{"compound": "ZrTaTi2Si4", "space_group": "Pmmm", "method": "r2SCAN", "mean density of states in a window of roughly ±0.2 eV centred on EF [states/eV per atom]": 0.507}
{"compound": "Sc3Mn2Ag", "space_group": "P4/mmm", "method": "PBEsol+SOC", "calculated band gap [eV]": 0.0}
{"compound": "ZrMn4In", "space_group": "F-43m", "system": "all spins aligned parallel", "method": "LDA", "mean density of states in a window of roughly ±0.2 eV centred on EF [states/eV per atom]": 1.547, "maximum site-projected spin moment [μ_B]": 0.000}
{"compound": "R-Nb2O5", "space_group": "C2/m", "method": "PBEsol", "harmonic average of the effective mass of holes over crystal directions [m_e]": 1.940}
{"compound": "LaYNi2Ge4", "space_group": "Amm2", "method": "r2SCAN", "distance from La to its farthest first-shell neighbor [Å]": 3.550}
{"compound": "ordered ZrS0.2Se1.8", "space_group": "P3m1", "method": "HSEsol", "calculated band gap [eV]": 0.9}
{"compound": "CaP2S4", "space_group": "I4/m", "system": "with the lattice vectors of CaB2S4", "method": "mBEEF", "mean density of states in a window of roughly ±0.2 eV centred on EF [states/eV per atom]": 0.303}
{"compound": "MgZr2Mo", "space_group": "P4/mmm", "system": "+0.75% axial strain in the [001] direction", "method": "r2SCAN", "mean atomic volume [Å³ per atom]": 21}
{"compound": "LaY5Bi6", "space_group": "C2/m", "system": "-2.4% axial strain in the [100] direction", "method": "WC", "mean density of states in a window of roughly ±0.4 eV centred on EF [states/eV per atom]": 0.181}
{"compound": "LaInS2", "space_group": "R-3m", "system": "under 1.5 GPa", "method": "TM", "mean atomic volume [Å³ per atom]": 27}
{"compound": "C6H14P4O4Te2", "space_group": "P-1", "system": "biaxially strained by -2.4% in the (001) plane", "method": "HSE06+D3(BJ)", "calculated minimum direct energy gap [eV]": 1.156, "harmonic average of the effective mass of holes over crystal directions [m_e]": 1.441}
{"compound": "Li2Ba7Sn2P12O40", "space_group": "P-1", "method": "r2SCAN+rVV10", "harmonic average of the effective mass of holes over crystal directions [m_e]": 4.337}
{"compound": "Ba2ScBiN6", "space_group": "P4/mmm", "system": "+2.4% axial strain in the [110] direction", "method": "HSE06", "calculated band gap [eV]": 0.0}
{"compound": "BaHfAsPO8", "space_group": "Cm", "system": "biaxially strained by +2.4% in the (100) plane, cell otherwise fixed", "method": "PBEsol", "remark": "doubtful", "effective mass of electrons [m_e]": 0.73}
{"compound": "FeSi", "space_group": "Pm-3m", "method": "r2SCAN+rVV10", "mean atomic volume [Å³ per atom]": 10}
{"compound": "Na2UO4", "space_group": "Pbam", "system": "sheared by +4.5% between the [100] and [010] axes", "method": "PBEsol", "calculated minimum direct energy gap [eV]": 1.909}
{"compound": "Ba2FePtO6", "space_group": "Fm-3m", "method": "PBEsol", "mean density of states in a window of roughly ±0.2 eV centred on EF [states/eV per atom]": 0.465, "spin polarisation of the electronic states near the Fermi level [%]": -13.29, "maximum site-projected spin moment [μ_B]": 3.282}
{"compound": "Hf3Cr2C2N3", "space_group": "R3m", "method": "SCAN+rVV10", "mean density of states in a window of roughly ±0.2 eV centred on EF [states/eV per atom]": 0.223, "spin polarisation of the electronic states near the Fermi level [%]": 6.75, "maximum site-projected spin moment [μ_B]": 2.692}
{"compound": "Ti3WN6", "space_group": "Cmc21", "method": "r2SCAN", "effective mass of electrons [m_e]": 1.25}
{"compound": "AgCu2Sn4", "space_group": "R-3m", "method": "PET-OMat-S (machine-learned potential)", "remark": "without LO-TO splitting", "highest optical phonon frequency at Γ [cm-1]": 166}
{"compound": "Ga6AlP6Sb", "space_group": "R3m", "method": "PET-MAD-S 1.6 (machine-learned potential)", "Hill shear modulus [GPa]": 44.69, "Hill Young's modulus EH [GPa]": 111.4, "elastic stiffness c11 [GPa]": 138.1, "elastic stiffness c12 [GPa]": 43.46, "elastic stiffness c13 [GPa]": 35.05, "elastic stiffness c33 [GPa]": 155.5}
{"compound": "BaPdS2O", "space_group": "Cmcm", "method": "r2SCAN", "formation energy from the elements [eV per atom]": -1.2}
{"compound": "La3Li3Sb4", "space_group": "I-43d", "method": "PET-OMat-S (machine-learned potential)", "Hill shear modulus [GPa]": 31.01, "Hill Young's modulus EH [GPa]": 76.36, "elastic stiffness c11 [GPa]": 87.32, "elastic stiffness c12 [GPa]": 27.36, "elastic stiffness c44 [GPa]": 31.72, "Poisson's ratio (Hill)": 0.231}
{"compound": "W2MoVTe8", "space_group": "P3m1", "method": "r2SCAN+rVV10", "lattice parameter a [Å]": 3.560, "c [Å]": 28.33, "D_calc [g/cm³]": 8.198, "average nearest-neighbour interatomic distance [Å]": 2.721}